Simulation summary

DFT-PBEsol predicts that the (10-10) surface of MoNi3 (P63/mmc) (13.0 Å film) has a theoretical bandgap energy of 0.0 eV.
DFT-HSE06 predicts that a (112̄0) slab of hexagonal InGa₄Bi (P6/mmm, No. 191) (11.8 Å film) has a theoretical bandgap energy of 0.0 eV.
DFT-PBEsol predicts that BeO (F-43m) has a theoretical bandgap energy of 6.7 eV. When BeO (P63mc) is measured, the band gap is 10.59 eV (ground-state structure, not zinc-blende; at Γ).
DFT-HSE06 predicts that tetragonal Sc₂PdCu (P4/mmm, No. 123) has a theoretical bandgap energy of 0.0 eV.
DFT-HSE06 gives the (10-11) surface of Ti2In2N (R-3m) (10.8 Å film) a theoretical bandgap energy of 0.0 eV.
DFT-HSE06 predicts that a (1 0 0) slab of tetragonal Cs₂CuAuBr₆ (I4/mmm, No. 139) (7.5 Å film) has a theoretical bandgap energy of 1.9 eV.
BLYP gives FeIr2Pt (I-4m2) a theoretical bandgap energy of 0.0 eV.
WC predicts that a (101̄0) slab of rhombohedral cadmium carbodiimide (CdCN₂) (R3̄m, No. 166) (6.1 Å film) has a theoretical bandgap energy of 0.6 eV.